GeO2(100) (rutile structure)/Pt(001) interface / r²SCAN+rVV10 with HSE06 band edges / n-type SBH 0.0305 eV
cubic YZn(100)/cubic CaO(100) Schottky contact, lattice match 2 / r²SCAN+rVV10 with HSE06 band edges (remark: this method failed a lab check: a barrier's change between two metals on one substrate) / n-type SBH 1.91 eV / p-type SBH 3.41 eV
I4/mmm WSi2(001) on Pnma LaInO3(100) / r²SCAN+rVV10 with HSE06 band edges (remark: this method failed a lab check: a barrier's change between two metals on one substrate) / n-type SBH 0.861 eV / p-type SBH 3.49 eV
cubic NiAl(110)/monoclinic ZrSe3(001) Schottky contact / r²SCAN+rVV10 with HSE06 band edges (remark: this method failed a lab check: a barrier's change between two metals on one substrate) / n-type SBH 0.115 eV / p-type SBH 0.831 eV
cubic Al(111)/tetragonal KInTe2(110) Schottky contact, lattice match 2 / r²SCAN+rVV10 with HSE06 band edges (remark: this method failed a lab check: a barrier's change between two metals on one substrate) / n-type SBH 0.811 eV / p-type SBH 0.799 eV
cubic CoSi(100)/cubic KCl(100) Schottky contact / r²SCAN+rVV10 with HSE06 band edges (remark: this method failed a lab check: a barrier's change between two metals on one substrate) / n-type SBH 2.03 eV / p-type SBH 4.56 eV
Sb(0001) on LiGaO2(010) (β-NaFeO2 structure) / r²SCAN+rVV10 with HSE06 band edges / n-type SBH 1.75 eV
ML ZrSe2 in contact with Re(10-10) / r²SCAN+rVV10 with HSE06 band edges (remark: the sheet didn't stay whole; this method failed a lab check: a barrier's change between two contacts, against spectra) / n-type SBH 0.470 eV / p-type SBH 0.572 eV
Im-3m Nb(100) on Fm-3m Xe(100) / r²SCAN+rVV10 with HSE06 band edges (remark: this method failed a lab check: a barrier's change between two metals on one substrate) / n-type SBH 1.69 eV / p-type SBH 5.28 eV
YF3(001) (β-YF3 type)/Mo(110) interface / r²SCAN+rVV10 with HSE06 band edges / n-type SBH 3.69 eV
tetragonal TiAl(110)/orthorhombic PbZrO3(100) Schottky contact / r²SCAN+rVV10 with HSE06 band edges (remark: this method failed a lab check: a barrier's change between two metals on one substrate) / n-type SBH 1.66 eV / p-type SBH 1.87 eV
orthorhombic FeAl3Si2(110)/tetragonal K2MgH4(001) Schottky contact / r²SCAN+rVV10 with HSE06 band edges (remark: this method failed a lab check: a barrier's change between two metals on one substrate) / n-type SBH 2.01 eV / p-type SBH 2.59 eV